r2SCAN meta-GGA predicts that Hf₃CoPd₂Ge₃(010) (Amm2) (film thickness 5.9 Å) has a surface energy of 2.15 J/m2.

PET-OMat-S (machine-learned potential) predicts that the (111) surface of CaCd3 (Pm-3m) (5.3 Å film) has a surface energy of 0.44 J/m2.

MACE-MPA-0 (machine-learned potential) gives CdSb(010) (Pbca) (film thickness 4.1 Å) a surface energy of 0.26 J/m2.

DFT-LDA predicts that NiCo₂Si₆(100) (Immm) (film thickness 3.8 Å) (remark: doubtful: it includes the strain energy of another functional's geometry) has a surface energy of 1.94 J/m2.

GGA-PBEsol predicts that D022 NbPd₃(100) (I4/mmm) (film thickness 3.9 Å) has a surface energy of 2.34 J/m2.

GGA-PBE gives 2-MnP₄(010) (film thickness 5.4 Å) (remark: doubtful) a surface energy of 0.91 J/m2.

GGA-PBE predicts that CdSnS₃(112̄0) (R3̄) (film thickness 6.6 Å) has a surface energy of 0.17 J/m2.

r2SCAN meta-GGA predicts that GeSi₃C₃Sn(112̄0) (P3m1) (film thickness 8.5 Å) (remark: doubtful: it includes the strain energy of another functional's geometry) has a surface energy of 1.08 J/m2.

GGA-PBE predicts that the (110) surface of RuRhAl2 (P4/mmm) (4.2 Å film) has a surface energy of 2.23 J/m2.

GGA-PBEsol predicts that the (11-20) surface of MgCdZnO3 (P3m1) (10.0 Å film) has a surface energy of 0.93 J/m2.

PET-OMat-S (machine-learned potential) gives Al(110) (film thickness 17.0 Å) a surface energy of 0.92 J/m2. Experiment gives Al (Fm-3m) a mean surface energy of 0.98 J/m² (solid-vapor surface).

GGA-PBEsol predicts that the (010) surface of PtGe2 (Pnnm) (15.5 Å film) has a surface energy of 1.30 J/m2.

rSCAN predicts that Au(001) (film thickness 6.1 Å) (remark: doubtful: it includes the strain energy of another functional's geometry) has a surface energy of 1.01 J/m2. As measured, Au (fcc, Fm-3m) has a mean surface energy of 1.4 J/m² (solid surface tension).

rVV10+SOC predicts that the (100) surface of D022 NbAl3 (I4/mmm) (7.7 Å film) (remark: doubtful: it includes the strain energy of another functional's geometry) has a surface energy of 2.14 J/m2.

PBEsol+D3(BJ) gives the (11-20) surface of GaAlPSb (P3m1) (12.3 Å film) (remark: doubtful: it includes the strain energy of another functional's geometry) a surface energy of 0.72 J/m2.

r2SCAN+D3(BJ) gives a (110) slab of orthorhombic tridymite (SiO₂) (C222₁) (film thickness 4.4 Å) (remark: doubtful: it includes the strain energy of another functional's geometry) a surface energy of 0.72 J/m2. In experiments on SiO2 (amorphous), the mean surface energy is 0.259 J/m² (296 K, surface in air, HF solution calorimetry).